Benchmark for alpha-RuP4 (P21/c)

### Band gap
| source | value | notes |
|---|---|---|
| experiment | 0.38 eV | r, CdP4 type, powder, 300 to 500 K, thermal gap, twice the resistivity activation energy, resistivity vs temperature |
| HSE06@PBE | 1.35 eV | calculated |
| PW91 | 0.78 eV | calculated |
| DFT-PBEsol | 0.65 eV | calculated |
| r²SCAN+rVV10 | 0.94 eV | calculated |
| DFT-HSE06 | 1.49 eV | calculated |
| DFT-r2SCAN | 0.95 eV | calculated |
| evGW0@PBEsol | 0.97 eV | calculated |
| GW (G0W0@r²SCAN) | 1.05 eV | calculated |
| DFT (LDA) | 0.62 eV | calculated |
| EV93 | 0.82 eV | calculated |
| DFT-PBE | 0.72 eV | calculated |
| LAK | 1.29 eV | calculated |
| GLLB-SC | 1.08 eV | calculated |
| HSEsol | 1.47 eV | calculated |

### Density
| source | value | notes |
|---|---|---|
| experiment | 4.86 g/cm³ | r (CdP4 type), 298 K, X-ray density |
| DFT-PBEsol | 4.922 g/cm³ | calculated |
| DFT-PBE | 4.78 g/cm³ | calculated |
| r²SCAN+rVV10 | 4.85 g/cm³ | calculated |
| DFT-r2SCAN | 4.82 g/cm³ | calculated |
| DFT-HSE06 | 4.895 g/cm³ | calculated |